DFT results

We ran r²SCAN+rVV10 on monoclinic C16H12CuN4O4 in C2/c, no. 15 and found that its electron density of states mass is 6.1 m_e, its effective density of conduction states at 300 K is 3.8e+20 per cm³, its distance to the next conduction band of its spin is 0.00 eV, its distance to the conduction bottom of the other spin is 1.24 eV, its hole mass is 3.9 m_e and its hole density of states mass is 5.1 m_e.
When monoclinic Ca2 Na3 O6 W1 in C2/m, no. 12 is calculated with HSE06, the theoretical least direct gap is 1.88 eV.